Simulation summary

Within HSEsol, a carbon substitutional on boron (5-fold site) in cesium octahydrotriborate (Cmcm) (sublattice concentration 1/18) (remark: doubtful) is found to have a calculated largest E$_{g}$ near the Fermi energy of 2.614 eV.

Hf substituting for Nb in Nb4O5 (P42/nmc) (1 in 16) was studied in DFT-HSE06, where its DOS near E$_{F}$ (about ±0.4 eV) equals 0.178 states/eV per atom.